Calculated properties

crystal, space group, case, method, remark, ΔE_sub [eV]
Zr6C2N, P-31m, "Ti substituting for Zr, 1 in 18", PET-OMat-S (machine-learned potential), -, 0.18
rhombohedral MoInF6, #148, "substitutional tungsten impurity at the molybdenum site, on 1 of 4 sublattice sites", DFT (PBEsol), -, 1.31
cubic zinc dioxide, #205, "substitutional gallium impurity at the zinc site, on 1 of 16 sublattice sites", AM05, doubtful: it includes the strain energy of another functional's geometry, 0.80
Pt3TeSe5, -, "substitutional bismuth impurity at the tellurium site in a sheet, on 1 of 4 sublattice sites", vdW-DF3-opt2, doubtful: it includes the strain energy of another functional's geometry, 0.81
ThSi2-type YSi2, I41/amd, "Pb substituting for Si, 1 in 20", OFR2, doubtful: it includes the strain energy of another functional's geometry, 1.44
Hf2S2SeTe, P1, "P substituting for S (site 2 of 4), 1 in 8", PET-OMat-S (machine-learned potential), doubtful: it includes the strain energy of another functional's geometry, 2.16
rock-salt titanium(III) nitride, #225, "substitutional antimony impurity at the titanium site, on 1 of 27 sublattice sites", WC, doubtful: it includes the strain energy of another functional's geometry, 8.38
orthorhombic ordered InP0.4As0.6, #22, "substitutional sulfur impurity at the arsenic site (site 2 of 2), on 1 of 9 sublattice sites", vdW-DF2, -, -0.51